gaseous TaF4(OiPr), name: tetrafluoro(isopropoxo)tantalum
functional: binary-encounter-Bethe (BEB) theory on Hartree-Fock orbitals with an ωB97M-V threshold
remark: not checked against measurements; Hartree-Fock's electronic state may differ from DFT's
total electron-impact ionization cross section at 100 eV: 15.3 Å²
total electron-impact ionization cross section at 200 eV: 13.5 Å²
total electron-impact ionization cross section at 500 eV: 8.62 Å²
total electron-impact ionization cross section at 1000 eV: 5.41 Å²

monoclinic ZnGaInO4 in No. 10, Pt substitutional on Ga (PtGa), Ga and Zn ordered in rows, charge +2, spin 1/2, about C1 symmetry, nucleus: In with 6 O at 2.13 to 2.25 Å, 3.68 Å from the atom with the most spin
functional: PBEsol on HSE06 geometries
net spin on the atom (in its Voronoi cell): 0.000 electrons

cleavage of the TaCl5–PH3 bond in gas-phase TaCl5(PH3)
functional: B2GP-PLYP-D3(BJ)//ωB97X-D3(BJ)
remark: not checked against measurements
bond dissociation energy at 0 K: 0.77 eV

the reaction CHCHCHCHC* → CHCCHCHC* + H* on Al-terminated γ-TiAl(110)
functional: optB88-vdW//rev-vdW-DF2
remark: not checked against measurements
reaction energy (each species adsorbed separately): -0.18 eV

SiH4/RhSi(011) (MnP-type, Si-terminated, axes b < a < c)
functional: optB88-vdW//rev-vdW-DF2
remark: the same calculation in rev-vdW-DF2 missed its lab check
adsorption energy (negative if bound): -0.37 eV

H-free a-SiO_xC_y with 9 at.% C (cell composition Si42C10O64), one H2O molecule, most stable site in a single supercell, center 2.31 Å from the nearest unperturbed host atom, shortest guest–host distance d(H–O) = 1.82 Å, static
functional: r2SCAN+rVV10
remark: the glass is a bond-switching model; for the intact gas, which may also react with the glass
Bader charge of the molecule: -0.01 e
longest bond length in the molecule: 0.984 Å
largest displacement of an atom of the glass: 0.27 Å
strain energy of the glass: 0.47 eV

wet-chemical oxidation of SiGe by aqueous peracetic acid as modeled at the Si-H bond of the Si(GeH3)(SiH3)(OH)-H cluster, 3 more waters included explicitly, 1 mol dm⁻³ etchant, oxidation proceeds stepwise
functional: LC-ωPBE-D3(BJ)/SMD//B3LYP-D4
remark: this method missed its lab check; in ωB97M-V/SMD it lies below a neighboring minimum, so is no barrier from that side
Gibbs energy of the first transition state relative to the separated reactants (Si-O forms and 2 H transfers, 25 °C): 66.5 kJ/mol
Gibbs energy of the second transition state relative to the separated reactants (2 H transfers, 25 °C): 67.3 kJ/mol

aqueous cleavage of the Ge-Si bond of Ge(OSiH3)2(SiH3)-SiH3 (a cluster model of SiGe under its native oxide) by F⁻, 3 extra explicit H2O, [etchant] = 1 M, associative pathway
functional: ωB97M-V/C-PCM//B3LYP-D4
remark: this method missed its lab check; no saddle was found, so a constrained structure stands in for it
Gibbs energy of the first transition state relative to the separated reactants (Ge-F forms, 25 °C): 38.0 kJ/mol

reaction CH3C(O)CHCCHC* + O* → CH2C(O)CHCCHC* + OH* on the Ru(0001) surface
functional: rev-vdW-DF2
remark: not checked against measurements
reaction energy (each species adsorbed separately): 0.38 eV

amorphous In2O3, In atom (bonded to 5 O and 1 H; to 6 O without the defect; 2.18 Å from the defect) at an O vacancy holding two H (charge 0; as two H on metals; the missing O was bonded to 4 In; nearest metals In at 2.0 Å, In at 2.2 Å, In at 2.3 Å, In at 2.6 Å and In at 3.7 Å)
functional: LAK on r2SCAN geometries
remark: such values missed their lab check, which had only other elements; a learned potential made the glass
quadrupole coupling C_Q of ¹¹⁵In: 199 MHz

hydroxylated monoclinic HfO2(-111) with 2.3 terminal and 2.3 bridging OH/nm², reaction O-H* + Hf(NEtMe)4 → O-Hf(NEtMe)3* + HNEtMe (first ligand exchange), surface cell area 1.31 nm²
functional: rev-vdW-DF2//r2SCAN+rVV10
remark: not checked against measurements
adsorption energy before reaction (negative if bound): -1.92 eV
reaction energy (from the separated reactants to the separated products): -2.71 eV
reaction energy (from the separated reactants to the separated products, at the best site found): -2.78 eV
reaction energy (from the separated reactants to the adsorbed products, before desorption): -2.51 eV

zinc- and hafnium-codoped wurtzite GaN, with 4.17% and 4.17% of cation sites occupied, respectively, stress-free, single Ga44Zn2Hf2N48 special quasirandom structure, collective polarization reversal through the hexagonal-BN-like intermediate
functional: PBEsol
remark: the same calculation in r2SCAN+rVV10 missed its lab check; real films switch at far lower fields
intrinsic coercive field from the path's steepest slope (forward): 34.6 MV/cm
intrinsic coercive field from the path's steepest slope (backward): 33.8 MV/cm

pristine RuAl(110), N atom (bonded to C and N, and to Ru of the surface) of intact adsorbed benzotriazole, adsorbate coverage of 1.00 per nm²
functional: PBEsol ΔSCF on r2SCAN+rVV10 geometries
remark: not checked against measurements
core-level N 1s binding-energy shift (relative to N bonded to N and C in gaseous benzotriazole, after adding the adsorbate-free surface's work function): -0.96 eV

H segregant at the N-terminated Rh(111)/WC-type TaN(0001) coincidence interface, 1.00 nm² of interface per solute atom, surface cell ratio 16:13, relative rotation 13.9°, residual TaN strain 1.5% / 1.5%
functional: r2SCAN
remark: not checked against measurements; an idealized interface, with no sites tried inside the TaN; the host has moments that may be an artifact; the fracture surfaces are metastable
free-surface segregation energy from an interstitial site in bulk Rh (negative if bound) (solute on the TaN fracture surface): -1.51 eV

gaseous SnBr⁻, triplet, anion of: tin monobromide
functional: PBE0-D3(BJ)//ωB97X-D3(BJ)
remark: the singlet is spin-contaminated, so the true gap is probably about twice this
electronic energy of the singlet relative to the triplet: 0.23 eV

reduced-density amorphous SiO2, one Kr atom, guest at the saddle point in one glass model's migration bottleneck, inside a ring with 9 Si and 9 O members, centred 2.76 Å from the nearest atom before gas insertion, tightest contact Kr to O 2.98 Å
functional: r2SCAN+rVV10
remark: the glass is a bond-switching model
harmonic wavenumber of the guest with the glass held still (highest mode): 110 cm-1
harmonic wavenumber of the guest with the glass held still (2nd highest mode): 60 cm-1

AlMe3 adsorbed on hydroxylated α-Al2O3(0001), with 15.3 bridging OH per nm², molecularly adsorbed at 0.73 per nm²
functional: RPA@PBEsol//r2SCAN+rVV10
remark: not checked against measurements; counts from the monomer, though the vapour can be largely dimers
adsorption energy (negative if bound): -1.37 eV

magnesium- and hafnium-codoped wurtzite GaN, with 25% and 25% of cation sites occupied, respectively, zero stress, one Ga24Mg12Hf12N48 special quasirandom structure (SQS)
functional: r2SCAN+rVV10
mean Born effective charge of Ga (perpendicular to c): 2.72 e
mean Born effective charge of Ga (along c): 2.82 e
mean Born effective charge of Mg (perpendicular to c): 1.91 e
mean Born effective charge of Mg (along c): 2.03 e
mean Born effective charge of Hf (perpendicular to c): 3.49 e
mean Born effective charge of Hf (along c): 4.00 e

non-crystalline Ta2O5, reaction Ta-O + NH3 → Ta-NH2 + H-O of one molecule with one Ta-O bond, attack on Ta bonded to 6 O, cleaving one typical 2.07 Å bond to O that links 3 Ta, at 106° and 106° to that bond
functional: rev-vdW-DF2 on r2SCAN+rVV10 geometries
remark: barely checked against measurements; a learned potential made the glass; other bonds change too; probably about 0.2 eV too low, to judge by coupled cluster on molecules; the search is unsure in glasses with a metal; includes the molecule's move from another atom, where it may react more easily; the attacked bond doesn't fully break; a higher saddle may lie on the way
activation barrier (from the molecule's lowest state beside the bond): 1.34 eV

orthorhombic TiSi2 in No. 63, jump of one host Ti atom into a neighboring Ti vacancy, hop length 3.57 Å, hop vector (0, 0, 1) in units of the lattice vectors a, b, c
functional: RPBE
remark: not checked against measurements
energy barrier: 5.31 eV

(111)-oriented silicon with hydrogen surface termination outside the reaction site, band of the Si-Si stretch of SiH3 bonded to Si (mixed with the motion of the slab's own bonds; one mode per cell) at the reacting site after the step SiH4(g) → SiH3* + H* (at two neighbouring top atoms (bare Si and bare Si)), 1.2 nm² supercell
functional: rev-vdW-DF2
remark: the product may have lower forms
mean length of the stretching bonds: 2.351 Å

gas-phase dissociative ionization e⁻ + BH2(OSiMe3) → BH2⁺ + OSiMe3 + 2 e⁻
functional: CCSD(T)//ωB97X-D3(BJ)
remark: not checked against measurements
thermochemical threshold energy at 0 K: 14.80 eV

bare NiAl(110), surface Al atom (bonded to 6 Ni and 2 Al, and to O of the adsorbate; 0.2 Å above the adsorbate-free surface's top heavy atom) beside intact adsorbed EtCOOH, coverage 1.08 per nm²
functional: RPBE ΔSCF on r2SCAN+rVV10 geometries
remark: its lab check passed, but had no case like this
core-level Al 2p3/2 binding-energy shift (relative to the substrate's own line): 0.49 eV

cubic InSb in No. 216, inclusion of four hexagonally stacked layers on (111), for the two interfaces together
functional: PBEsol on r2SCAN geometries
step in an electron's potential energy across the fault (going towards the cation face): -0.010 eV

MgO with the sodium chloride structure, (111) film clamped to the lattice of NbN, space group R-3m, pseudocubic axes a ≤ b ≤ c
functional: LDA
remark: the same calculation in r2SCAN+rVV10 missed its lab check; r2SCAN+rVV10 missed a lab check of how strain shifts anatase's soft mode
soft-mode frequency along a: 338 cm-1
soft-mode frequency along b: 338 cm-1
soft-mode frequency along c: 338 cm-1
soft-mode share of the ionic permittivity along a: 0.32
soft-mode share of the ionic permittivity along b: 0.32
soft-mode share of the ionic permittivity along c: 0.32

loss of neutral PF3 on electron ionization of gas-phase Cr(PF3) to leave Cr⁺ and 2 free electrons
functional: r2SCAN-D4//ωB97X-D3(BJ)
remark: not checked against measurements
thermochemical threshold energy at 0 K: 7.57 eV

near-interface V_O, monoclinic HfO2(001) on amorphous SiO2, 6.0 Å into the amorphous SiO2 from interface 1, total charge 0, reaction: Si-Si + H2 → Si-H + H-Si
functional: r2SCAN + harmonic transition-state theory
remark: one path at one site in one model; an end point may not be fully relaxed; the path dips below its start; the reactants have a lower arrangement; only H's modes are counted; no tunnelling; not checked against measurements
kinetic isotope effect on the forward rate, hydrogen over deuterium (at 125 °C): 1.7
kinetic isotope effect on the forward rate, hydrogen over deuterium (at 400 °C): 1.9

amorphous In-Ga-Zn oxide (In:Ga:Zn = 1:2:1), O atom (bonded to 1 In and 2 Ga; 2.83 Å from the defect) at an O vacancy holding two H (charge 0; as two H on metals; the missing O was bonded to 1 In, 2 Ga and 1 Zn; nearest metals Zn at 1.9 Å, Ga at 2.0 Å, In at 2.2 Å, Ga at 3.0 Å and Ga at 3.2 Å)
functional: r2SCAN
remark: such values missed their lab check; a learned potential made the glass; includes a lasting rearrangement of the glass
quadrupole coupling C_Q of ¹⁷O: 5.04 MHz
field-gradient asymmetry η: 0.26

w-GaP with a 180° domain wall on (10-10), zigzag inversion domain boundary IDB*
functional: HSE06 on r2SCAN+rVV10 geometries
remark: not checked against measurements
wall energy: 236 mJ/m²
barrier for the whole wall to move one step: 522.5 mJ/m²

antipolar Pbca-Hf0.5Zr0.5O2 with 3.12% of the host cations replaced by magnesium and 1.56% of the oxygen sites left vacant to compensate, coherent with the (001) plane of the polar phase at -2% biaxial strain, in its own most stable orientation, one SQS supercell (Zr16Hf15MgO63)
functional: r2SCAN+rVV10
effective coordination number of Mg: 5.8
mean bond length of Mg: 2.129 Å
effective coordination number of Hf: 6.7
mean bond length of Hf: 2.126 Å
effective coordination number of Zr: 6.7
mean bond length of Zr: 2.147 Å

otherwise H-covered Ge(110), band of the Si-C stretch of CH3 bonded to Si (mixed with the wag of SiH2 bonded to C and Ge; one mode per cell) at the reacting site after the step SiH3CH3(g) → SiH2CH3* + H* (at two bonded surface atoms (bare Ge and bare Ge)), 1.4 nm² cell
functional: rev-vdW-DF2
remark: the product may have lower forms
mean length of the stretching bonds: 1.883 Å

an O vacancy with added H near the interface of amorphous Al2O3 on amorphous InGaZnO4, 0.2 Å into the amorphous InGaZnO4 from interface 1
functional: HSE06
remark: one site in one model; a lower structure may be missing; includes a wider rearrangement of the stack; not checked against measurements
binding energy (positive if bound) relative to interstitial H 4.7 Å into the amorphous InGaZnO4 (Fermi level at the CBM of amorphous InGaZnO4): -0.36 eV